DFT results

compound	space group	functional	result
monoclinic Al4 Ca3 Ga2	C2/m	r2SCAN	average volume of calcium atoms by Bader partitioning 14.8 Å3; average volume of gallium atoms by Bader partitioning 32.7 Å3; average volume of aluminum atoms by Bader partitioning 23.6 Å3
MgHfO3	R3c	r2SCAN	average volume of magnesium atoms by Bader partitioning 4.7 Å3; average volume of hafnium atoms by Bader partitioning 10.1 Å3; average volume of oxygen atoms by Bader partitioning 14.0 Å3